{"formula": "amorphous Si₂N₂O with surface coverages of 1.7 nm⁻² for NH₂, 3.4 nm⁻² for OH and 3.4 nm⁻² for NH", "case": "reaction O-[C3H9Si]* + HfCl4 → O-HfCl3* + [C3H9Si]Cl at a full inhibitor layer of (dimethylamino)trimethylsilane (bound by SiMe3(NMe2) + H* → SiC3H9* + C2H7N; 2.5 per nm²), less one molecule per cell,, surface cell area 1.18 nm²", "xc": "r2SCAN+rVV10", "remark": "one patch of a glass that a learned potential made; the slab has a lower form", "Bader charge of the reacting O atom at the transition state [e]": -1.56, "Bader charge of the reacting Si atom at the transition state [e]": 2.87, "Bader charge of the reacting Hf atom at the transition state [e]": 2.58, "Bader charge of the reacting Cl atom at the transition state [e]": -0.67}
{"formula": "SrMgPt", "sg": "Pnma", "case": "r2SCAN structure, axes b < a < c", "xc": "r2SCAN + Boltzmann transport with a constant mean free path", "remark": "this method missed its lab check; the mean Hall coefficient's sign depends on the scattering that is assumed; the bands' parts of the mean Hall coefficient nearly cancel, so unequal scattering could change even its sign", "ordinary weak-field Hall coefficient at 295 K (negative if electron-like) (field along a) [×10⁻¹⁰ m³/C]": -2.48, "ordinary weak-field Hall coefficient at 295 K (negative if electron-like) (field along b) [×10⁻¹⁰ m³/C]": 0.899, "ordinary weak-field Hall coefficient at 295 K (negative if electron-like) (field along c) [×10⁻¹⁰ m³/C]": -3.17, "ordinary weak-field Hall coefficient at 295 K (negative if electron-like) (averaged over directions) [×10⁻¹⁰ m³/C]": -1.58}
{"formula": "pristine tungsten (110) substrate", "case": "C atom (in C6H5S; bonded to H and 2 C, and to W of the surface; C-C 1.44 to 1.47 Å, C-surface W 2.20 Å; one of 2 alike) of reacted PhSH (split into C6H5S (on W) and H (on W)), 0.88 nm⁻² coverage", "xc": "PBEsol ΔSCF on r2SCAN+rVV10 geometries", "remark": "its lab check passed, but had no case like this; other products may be lower", "core-level C 1s binding energy (from the Fermi level, calibrated to one measured line) [eV]": 284.07}
{"formula": "BCl3 adsorbed on Ru(0001), with a quarter layer of O in hcp hollows (2×2)", "case": "coverage 0.99 per nm², intact", "xc": "r2SCAN+rVV10", "remark": "not checked against measurements; at best metastable, as a reacted form is lower in r2SCAN+rVV10", "adsorption energy (negative if bound) [eV]": -1.09}